a free-standing (100) film of 8 cation layers cut from tetragonal (P42/nmc) Hf0.5Zr0.5O2, indexed on a 3.6 × 3.6 × 5.2 Å cell, Hf and Zr in alternate planes, 1×2 cell, bare by r2SCAN+rVV10 (remark: not checked against measurements; it may have no barrier to the lower form; only metastable) -> effective coordination number in cation layer 1 (counted from the face with the higher vacuum level) 5.5, effective coordination number in cation layer 2 (counted from the face with the higher vacuum level) 6.4, effective coordination number in cation layer 3 (counted from the face with the higher vacuum level) 7.0, effective coordination number in cation layer 4 (counted from the face with the higher vacuum level) 6.5, effective coordination number in cation layer 5 (counted from the face with the higher vacuum level) 6.8, effective coordination number in cation layer 6 (counted from the face with the higher vacuum level) 6.4